Formula, Space group, System, Method, Remark, Result
tetragonal TiAlSbO6, P4_2nm, -, DFT (r2SCAN), -, enthalpy of formation -2.6 eV per atom
KGdCuWO6, P21, -, hybrid DFT (HSE06), -, magnetic moment 0.0 μ_B/atom
wadeite-type HfK2Si3O9, -, "(10-10) slab, slab: large", the study of adsorption in HSE06+D4 (starting from r2SCAN's structures), -, E_ads of OH (HSE06+D4) 1.16 eV
triclinic BiAg2BrClF3, P-1, (013) slab, DFT (r2SCAN), -, VBM depth below vacuum 5.8 eV
monoclinic MgSc8S14H6Se2, C2, -, "derived from HSE06, and from the study of doping limits (r2SCAN, against HSE06's band edges)", -, energy span from the hole-doping limit to the electron-doping limit 0.54 eV
hexagonal tantalum tungsten molybdenum nitride (Ta3W12MoN24), P6_3/mcm, -, DFT (r2SCAN), -, bulk modulus K 270 GPa
orthorhombic Mo3NiPt2 intermetallic, Pmmn, "(001) slab, no spin", DFT (r2SCAN), -, surface formation energy 2.4 J m-2
orthorhombic rubidium potassium mercury fluoride (RbKHg2F6), Pmc2_1, -, DFT (r2SCAN), -, high-frequency dielectric constant ε_∞ (r2SCAN) 2.75
calcite-type AlBO3, R-3c, -, r2SCAN+rVV10, -, magnetic moment 0.0 μ_B/atom
tetragonal lithium orthoniobate, I-42m, -, hybrid DFT (HSE06), -, theoretical minimum direct band gap 7.10 eV; volumetric mass density 3.25 g cm⁻³; energy above the lowest-energy combination of other phases 29 meV per atom
rhombohedral RhHg7Mg8Se8S8, R3m, -, hybrid DFT (HSE06), -, theoretical band-gap energy 1.1 eV
tetragonal TiW4 intermetallic, I4/m, -, DFT (r2SCAN), -, bulk modulus K 268 GPa
monoclinic lutetium hafnium vanadium oxide (Lu3HfV4O12), P2_1/m, -, DFT (r2SCAN), -, G 81 GPa; Young's modulus (Y) 214 GPa
orthorhombic zirconium tantalum nitride (ZrTaN3), Cmcm, -, DFT-PBEsol, -, theoretical band-gap energy 0.0 eV
Ti2Mo4CoAl, R-3m, -, DFT (r2SCAN), -, cell volume per atom 15 Å³/atom
triclinic Na2Li9MgGeV11O36, P1, -, DFT (r2SCAN), -, volumetric mass density 2.94 g cm⁻³; energy above the lowest-energy combination of other phases 24 meV per atom; cohesion energy 5.40 eV per atom
tetragonal Nb5HfGe6Sb5Te, P4mm, -, DFT (r2SCAN), -, enthalpy of formation -0.4 eV per atom
tetragonal Al2ThLa8SrN5, P4/mmm, -, DFT (r2SCAN), the magnetic order is undecided, maximum atomic magnetic moment μ_max 0.03 μ_B; magnetisation μ_0M 0.02 T; magnitude of the spin polarisation of the Fermi-level density of states 1 %
hexagonal barium copper silicide (Ba2Cu3Si), P6/mmm, (30-31) slab, DFT (r2SCAN), -, surface formation energy 0.7 J m-2
monoclinic ZnCuLiGeO4, Pc, -, DFT (r2SCAN), -, volumetric mass density 5.01 g cm⁻³; energy above the lowest-energy combination of other phases 86 meV per atom; cohesion energy 4.36 eV per atom
orthorhombic Tm2ZrNi2 intermetallic, Pnnm, -, DFT (r2SCAN), -, G 24 GPa; Young's modulus (Y) 66 GPa
rhombohedral indium telluride (In7Te10), R32, -, "HSE06 with spin-orbit coupling where it matters, at 300 K", -, hole density-of-states effective mass (HSE06) 1.72 m₀
rhombohedral zirconium tantalum beryllium carbide (ZrTa2Be2C4), R-3m, -, DFT (r2SCAN), -, G 217 GPa; Young's modulus (Y) 514 GPa
orthorhombic HgCuTeI, Pna2_1, interstitial H atom, "r2SCAN+rVV10, against HSE06's band edges", -, "donor transition level below the conduction band minimum 1.03 eV; E_A − E_V 0.68 eV; depth ΔE of the deepest defect level from the closer of E_c and E_v 0.68 eV; E_f(H_i⁺, E_F = E_VBM) 1.14 eV"
triclinic copper titanium oxide (Cu2Ti8O17), P-1, -, r2SCAN+U, -, bulk modulus K 44 GPa
κ-AlCo3C, Pm-3m, (110) slab, DFT (r2SCAN), -, surface formation energy 2.5 J m-2
monoclinic MnCo5Pt4 intermetallic, C2, -, DFT (r2SCAN), -, enthalpy of formation -0.2 eV per atom
hexagonal magnesium scandium gallium oxide (MgSc2Ga2O7), P6_3mc, -, DFT (r2SCAN), -, theoretical band-gap energy 3.8 eV
trigonal aluminum vanadium oxide (Al4V2O9), P-3c1, -, r2SCAN+U, -, theoretical band-gap energy 1.1 eV
tetragonal sodium indium iodide (Na5In4I9), I4/mmm, interstitial H atom, "r2SCAN+rVV10, against HSE06's band edges", -, "donor transition level below the conduction band minimum 1.72 eV; E_A − E_V 0.68 eV; depth ΔE of the deepest defect level from the closer of E_c and E_v 0.68 eV; E_f(H_i⁺, E_F = E_VBM) 1.07 eV"
orthorhombic thallium hafnium oxide (Tl2HfO3), Pnma, (001) slab, DFT (r2SCAN), -, surface formation energy 0.2 J m-2
cubic Sb12SiO20, I23, -, DFT (r2SCAN), -, magnetic moment 0.0 μ_B/atom